CsCu2PaSe4 [C2/m]
functional: an optimally tuned hybrid (PBE-based, with a spin-orbit correction)
calculated energy difference ΔEg between the smallest direct and fundamental band gaps using the optimally tuned (OT) hybrid: 0.34 eV

monoclinic Mg₂As₂O₇ [P2₁/c]
functional: an optimally tuned hybrid (PBE-based, with a spin-orbit correction)
calculated energy difference ΔEg between the smallest direct and fundamental band gaps using the optimally tuned (OT) hybrid: 0.10 eV

monoclinic SrCaYAgHg₂O₆ [P2₁/m]
functional: an optimally tuned hybrid (PBE-based, with a spin-orbit correction)
calculated energy difference ΔEg between the smallest direct and fundamental band gaps using the optimally tuned (OT) hybrid: 0.12 eV

trigonal Cs₄Rb₂MgV₂PoO₈ [P3̄m1]
functional: an optimally tuned hybrid (PBE-based, with a spin-orbit correction)
calculated energy difference ΔEg between the smallest direct and fundamental band gaps using the optimally tuned (OT) hybrid: 0.00 eV

orthorhombic InGeSiAs [I2₁2₁2₁]
functional: an optimally tuned hybrid (PBE-based, with a spin-orbit correction)
calculated energy difference ΔEg between the smallest direct and fundamental band gaps using the optimally tuned (OT) hybrid: 0.00 eV

orthorhombic MgIn₂SiN₄ [Pmn2₁]
functional: an optimally tuned hybrid (PBE-based, with a spin-orbit correction)
calculated energy difference ΔEg between the smallest direct and fundamental band gaps using the optimally tuned (OT) hybrid: 0.20 eV

rhombohedral Cs₃Cu₃Sb₂O₈ [R3̄m]
functional: an optimally tuned hybrid (PBE-based, with a spin-orbit correction)
calculated energy difference ΔEg between the smallest direct and fundamental band gaps using the optimally tuned (OT) hybrid: 0.01 eV

tetragonal Ba₆In₂O₈(O₂) [I4/m]
functional: an optimally tuned hybrid (PBE-based, with a spin-orbit correction)
calculated energy difference ΔEg between the smallest direct and fundamental band gaps using the optimally tuned (OT) hybrid: 0.00 eV

Lu3CuSiS7 [P63]
functional: an optimally tuned hybrid (PBE-based, with a spin-orbit correction)
calculated energy difference ΔEg between the smallest direct and fundamental band gaps using the optimally tuned (OT) hybrid: 0.00 eV

orthorhombic CsY₂CuSe₄ [Cmcm]
functional: an optimally tuned hybrid (PBE-based, with a spin-orbit correction)
calculated energy difference ΔEg between the smallest direct and fundamental band gaps using the optimally tuned (OT) hybrid: 0.21 eV

monoclinic InNHF [P2₁]
functional: an optimally tuned hybrid (PBE-based, with a spin-orbit correction)
calculated energy difference ΔEg between the smallest direct and fundamental band gaps using the optimally tuned (OT) hybrid: 0.00 eV

Ca15Al4Sb6Te12 [C2/m]
functional: an optimally tuned hybrid (PBE-based, with a spin-orbit correction)
calculated energy difference ΔEg between the smallest direct and fundamental band gaps using the optimally tuned (OT) hybrid: 0.39 eV